First-principles data

| crystal | space group | case | functional | remark | result |
|---|---|---|---|---|---|
| Hf2TaSi2 | P4/mbm, tetragonal | (100) facet, 6.8 Å thick | PBEsol | - | DOS within ~0.2 eV of E_F 0.881 states/eV per atom |
| HfNi2Cu | I4/mmm, tetragonal | (100) facet, 7.5 Å thick | HISS+SOC | - | DOS within ~0.2 eV of E_F 0.504 states/eV per atom |
| TiNi2Cu | Pmmn, orthorhombic | (100) facet, 8.3 Å thick | HSE06 | - | DOS within ~0.2 eV of E_F 0.493 states/eV per atom |
| MgScCu2 | - | thin film exposing the (10-10) face, thickness: approx. 11 Å, indexing: ordered cell, substitution: Au for outermost Cu | HISS+SOC | - | DOS within ~0.2 eV of E_F 0.490 states/eV per atom |
| Co3Cu4 | I4mm, tetragonal | (100) facet, 5.0 Å thick | PBEsol | doubtful: the cells may differ in a second way, such as a distortion that only some of them made, so their differences needn't come from the stated change | DOS within ~0.2 eV of E_F 0.873 states/eV per atom; degree of spin polarisation around E_F -56.86 % |
| LaSn | - | (001) film, about 13 Å thick, with Eu for the outermost La | HSEsol | - | DOS within ~0.2 eV of E_F 0.540 states/eV per atom; degree of spin polarisation around E_F -36.73 %; largest atomic spin magnetic moment 7.039 μ_B |
| Ni5Ga2Sb | I4/mmm, tetragonal | (100) facet, 9.3 Å thick | r2SCAN | doubtful: the average over energy may be far from the value at the Fermi level itself, and can even change the other way | DOS within ~0.2 eV of E_F 0.600 states/eV per atom |
| HfCoSi | I4/mmm | (100) surface, 5.5 Å film | mBEEF | - | DOS within ~0.2 eV of E_F 0.603 states/eV per atom |
| ordered Hf0.5Ti0.5Si2 | F222, orthorhombic | (110) facet, 8.4 Å thick | LDA | - | DOS within ~0.2 eV of E_F 0.612 states/eV per atom |
| LaRh2P2 | P4/nmm, tetragonal | (100) facet, 6.2 Å thick | r2SCAN+SOC | - | DOS within ~0.2 eV of E_F 0.488 states/eV per atom |
| NiCuAl3 | - | (11-20) film, about 8 Å thick, with Mg for the outermost Al | PBEsol | - | DOS within ~0.2 eV of E_F 0.459 states/eV per atom |
| Ta3Nb4Co6 | R-3m, rhombohedral | (10-11) facet, 12.6 Å thick | HISS | - | DOS within ~0.2 eV of E_F 0.693 states/eV per atom |
| Ti4AlSb | - | thin film exposing the (110) face, approximately 10 Å thick, indexed in the unit cell of the ordered structure | r2SCAN | - | DOS within ~0.2 eV of E_F 1.175 states/eV per atom |
| TaRh | - | thin film exposing the (001) face, approximately 11 Å in thickness, {0001}-oriented with respect to the parent hexagonal axes | LDA | - | DOS within ~0.2 eV of E_F 0.871 states/eV per atom |
| NbRuNiAl | I-4m2 | (100) surface, 4.0 Å film | HSE06 | - | DOS within ~0.2 eV of E_F 0.488 states/eV per atom |
| Mg3PtPd2Ga3 | P-62m | (10-10) surface, 6.0 Å film | r2SCAN | doubtful | DOS within ~0.2 eV of E_F 0.288 states/eV per atom |
| AgAl6 | I4/mmm, tetragonal | (101) facet, 8.6 Å thick | r2SCAN+D4 | - | DOS within ~0.2 eV of E_F 0.400 states/eV per atom |
| Mg4HfAg5 | P4/mmm, tetragonal | (101) facet, 12.5 Å thick | HSE06 | - | DOS within ~0.2 eV of E_F 0.373 states/eV per atom |
| Sc4Ga2O | - | thin film exposing the (100) face, approximately 8 Å thick, indexed in the unit cell of the ordered structure | optB88-vdW | - | DOS within ~0.2 eV of E_F 0.811 states/eV per atom |
| Y2Hf2Ir3 | R-3m, rhombohedral | (10-11) facet, 3.9 Å thick | PBEsol | - | DOS within ~0.2 eV of E_F 0.920 states/eV per atom |
| TiNbNi | Ima2, orthorhombic | (010) facet, 9.1 Å thick | optB88-vdW | - | DOS within ~0.2 eV of E_F 1.246 states/eV per atom |
| Pt3Sb2 | Ibam | - | r2SCAN | - | DOS within ~0.2 eV of E_F 0.295 states/eV per atom |
| NbBSe | R-3m, rhombohedral | - | vdW-DF-C09 | - | DOS within ~0.2 eV of E_F 0.246 states/eV per atom |
| Ag2Al3 | R-3m | (10-11) surface, 10.2 Å film | OFR2 | - | DOS within ~0.2 eV of E_F 0.295 states/eV per atom |